Task: estimate the rev-vdW-DF2 result for the reaction Rh(CH2CHCHCH2)(Cp)* → Rh(Cp)* + CH2CHCHCH2* on Rh(111) precovered with 1.9 (Cp) per nm² (surface cell area 1.57 nm²) (remark: this method missed its lab check on clean surfaces' barriers; the barrier may be too high, as the path starts above the reactants' lowest state; DFT didn't follow the whole path).
Answer: TS energy vs. gas-phase reactant -0.41 eV